Calculated properties

| Crystal | Space group | Method | Result |
|---|---|---|---|
| rhombohedral La₅Zr₃N₈ | #166 | r2SCAN | wavelength of the reflectance dip 650 nm; minimum reflectance of the dip 9 % |
| hexagonal La₃Pd₂CuIn₃ | #189 | r2SCAN | width of the hyperbolic region 0.00 eV; ⟨ε_2^inter⟩ (800–2500 nm) 34 |
| trigonal LiTl₂RuCl₆ | #164 | r2SCAN+rVV10 shifted to the HSE06 gap | theoretical absorption edge offset above E_g 0.25 eV; lowest photon energy with direct absorption coefficient α_dir ≥ 10 μm⁻¹ 3.18 eV; direct absorption coefficient at 589 nm 0.21 per μm; η_max of an ideal 0.5 μm thick solar cell (direct transitions only) 8.0 % |
| monoclinic Hf₄Co₂Ga₅ | #10 | r2SCAN | average volume of hafnium atoms by Bader partitioning 14.6 Å^3; average volume of cobalt atoms by Bader partitioning 15.5 Å^3; average volume of gallium atoms by Bader partitioning 19.1 Å^3 |